[Sc(C2H5NO2)(OH)(H2O)4]²⁺ in aqueous solution, pentagonal bipyramidal, singlet, ligand bound by 2 carboxyl O, protonated at amine N; ligand, in any protonation state: glycinate / B3LYP-D4/C-PCM with no outer waters / shortest Sc–O bond distance to the ligand's carboxyl O 2.259 Å / maximum bond length d(Sc–O) to the ligand's carboxyl oxygen 2.274 Å / Sc–OH distance 1.926 Å / shortest Sc–OH2 bond length 2.213 Å / Sc–H2O bond length (max) 2.248 Å